Al(acac)Cl adsorbed on Al-terminated θ-CuAl2(001), acac: acetylacetonate by rev-vdW-DF2 (remark: this method missed its lab check; the surface itself rearranges) -> ΔEf (vs. Al(s), CH4(g), H2O(g), HCl(g), H2(g)) 0.63 eV
amorphous InGaZnO4 quenched at 3 K/ps, O atom (of a hydroxyl; neighbours In at 2.19 Å (which has 6 O), In at 2.20 Å (5 O), In at 2.29 Å (5 O); H at 0.997 Å; 1.0 Å from the defect) at interstitial H (charge +1; as a hydroxyl; nearest metals In at 2.5 Å, In at 2.7 Å, In at 2.7 Å, Zn at 2.7 Å and Ga at 2.7 Å), broadened by 1 eV, energy scale aligned to the experimental peak of ZnO by r²SCAN with a full core hole (remark: such values missed their lab check; a learned potential made the glass) -> rising-edge energy at 0.25 Mb in the O K-edge absorption spectrum 533.59 eV, intensity-weighted mean energy of the O K-edge absorption (528–548 eV) 539.29 eV, E_peak (O K-edge XAS, peak 1 of 2) 536.5 eV, position of the 2nd of 2 oxygen K-edge absorption peaks 538.9 eV
gas-phase dissociative ionization e⁻ + SiMe2(OSiMe3)2 → (CH3)3SiOSi(CH3)OSi(CH3)3 + CH3⁺ + 2 e⁻, parent molecule: octamethyltrisiloxane by PBE0-D3(BJ)//ωB97X-D3(BJ) (remark: not checked against measurements) -> thermochemical threshold at 0 K 13.91 eV
half-reaction [Ru(OH)2(H2O)4]⁺(aq) + e⁻ → [Ru(OH)2(H2O)4](aq) by ωB97M-V/SMD//B3LYP-D4 with no outer waters and a literature proton hydration energy (remark: this method missed its lab check; the method's mean absolute error on like measurements is 0.49 V) -> standard reduction potential on the SHE scale -0.65 V
polar orthorhombic (Pca21) ZrO2 with La on 6.25% of the cation sites and compensating vacancies on 1.56% of the O sites, (001) film at +3% biaxial strain, one quasi-random Zr30La2O63 cell, single domain, axis 1 the long one and 3 along the polarization as counted from fluorite by DFT (LDA) (remark: not checked against measurements) -> C11 208 GPa, C22 320 GPa, C33 304 GPa, C23 101 GPa, C13 69 GPa, C12 55 GPa
Si0.5Ge0.5(100)-(2×1):H with one H per dimer atom, Cl atom (bonded to Si of the surface) of reacted GeCl4 (split into Cl3Ge (on Ge) and Cl (on Si)), surface coverage 0.82 nm⁻² by PBEsol ΔSCF on r²SCAN+rVV10 geometries (remark: its lab check passed, but had no case like this; one random arrangement of the alloy; other products may be lower) -> Cl 2p3/2 binding energy (referenced to the vacuum level of the adsorbate-free surface, calibrated to one measured line) 203.77 eV
TiN(001)/P4mm-PbTiO3(001)/TiN(001) capacitor under short-circuit boundary conditions, 17 cation planes thick, ending in TiO2, rock-salt TiN strained to fit the film, abrupt single-domain model by spin-polarized r²SCAN+rVV10 on geometries relaxed without spin (remark: the same calculation in r2SCAN+rVV10 missed its lab check; the electrode is strained by up to 8.1%; sensitive to the k-mesh; carriers spilled into the film in r2SCAN+rVV10, so barriers and fields reflect a pinned band edge, not the interface; includes any change in the interface's bonding) -> n-type Schottky barrier for P away from the electrode relative to P toward it 0.39 eV
fluorine interstitial (F_i) in amorphous In-Zn oxide with In:Zn = 5:1, at a site where it rests at charge -1 as a fluoride ion, with F bonded to In at 2.29 Å, Zn at 2.30 Å, In at 2.35 Å, In at 2.65 Å, Fermi level at the conduction band minimum, against ½F2 by DFT-HSE06 (remark: a learned potential made the glass; not checked against measurements; one site in one model) -> E^f (q = -1) -2.97 eV